DFT results

## Y3Ru3InGa8 (Pm-3m)
r²SCAN results
volume-normalized absorption cross section of a small nanosphere in water (400–700 nm): 14 μm²/μm³
volume-normalized absorption cross section of a small nanosphere in water (700–1350 nm): 4.5 μm²/μm³

## Mg3Cu2Ga9 (Immm)
r²SCAN results
L* value: 87
CIE a*: 0.00
CIELAB b*: -3
CIELAB chroma: 3

## barium gold hafnium selenide (Ba2AuHfSe5) (Cmc21)
r2SCAN+rVV10 results
Se 4p-band center vs. EF (occupied states): -2.42 eV

## Ti4Al2CO (P-3m1)
r²SCAN results
3d-projected local density of states at the Fermi level per eV per titanium atom: 0.69
3p-projected local density of states at the Fermi level per eV per aluminum atom: 0.085
2p-projected local density of states at the Fermi level per eV per carbon atom: 0.026
2p-projected local density of states at the Fermi level per eV per oxygen atom: 0.15

## Cs2Mn(AsO4)(CO3) (P21/m)
r2SCAN+U shifted to the HSE06 gap results
long-wavelength limit of the optical refractive index n∞: 1.67
optical permittivity ε_opt: 2.79
refractive index at 589 nm: 1.70
optical anisotropy Δn in the long-wavelength limit: 0.151
optical anisotropy Δn (589 nm): 0.178
Vd: 26

## titanium copper nitride (Ti4CuN2) (Cmcm)
r²SCAN results
density of electronic states at εF: 0.49 per eV per atom

## intermetallic Mg3Pd4Ga4 (Immm)
r²SCAN results
mean Bader charge on magnesium atoms: 1.58 e
mean Bader charge on palladium atoms: -1.39 e
mean Bader charge on gallium atoms: 0.21 e

## rubidium lithium neptunium oxide (Rb2LiNp3O12) (R-3m)
HSE results
calculated band gap Eg: 2.80 eV

## LiAc2SbO6 (C2/m)
r²SCAN results
Bader volume averaged over Li sites: 3.0 Å³
Bader volume averaged over Ac sites: 20.6 Å³
Bader volume averaged over Sb sites: 8.5 Å³
Bader volume averaged over O sites: 13.3 Å³

## ordered AgI0.5Br0.5 (I-42d)
r2SCAN+rVV10 results
electron effective mass mn* (density of states): 0.22 m_0
effective density of states at the conduction band edge at room temperature: 2.5e+18 cm^-3
splitting between the lowest and second-lowest conduction bands: 2.48 eV
hole effective mass: 1.1 m_0
valence-band density-of-states effective mass: 2.4 m_0
NV (300 K): 9.1e+19 cm^-3

## intermetallic La3NiZn3 (Imm2)
r²SCAN results
density of electronic states at εF: 0.83 per eV per atom

## titanium molybdenum gallium carbide (Ti3MoGa2C2) (P3m1)
r²SCAN results
unscreened Drude plasma frequency ħω_p: 2.53 eV
smallest eigenvalue of the unscreened plasma frequency tensor: 1.54 eV
lowest-energy plasmon: 17.44 eV
fraction of incident sunlight absorbed by an opaque specimen: 47 %
T_lum (film thickness 10 nm): 22 %
width of the hyperbolic frequency range: 0.00 eV

## C20H34N2NiO4P2S4 (P-1)
r2SCAN+rVV10 results
electron occupation of the 3p subshell per sulfur atom: 4.6
centroid of the occupied S 3p PDOS (E_VBM = 0): -2.40 eV

## K2SnAsH (P21/m)
r2SCAN+rVV10 results
calculated band gap Eg: 0.88 eV

## francium sodium holmium bromide (Fr2NaHoBr6) (Fm-3m)
HSE results
remark: 4f levels left out
calculated band gap Eg: 5.58 eV

## intermetallic Ce2CoRu3 (R-3m), 99Ru Mössbauer parameters
r²SCAN results
isomeric shift of ruthenium referred to Ru metal: 0.08 mm/s
nuclear quadrupole coupling constant of ruthenium: 0.85 mm/s
EFG Vzz (Ru): 11.0 ×10²¹ V/m²
Ru quadrupolar asymmetry parameter ηQ: 0.77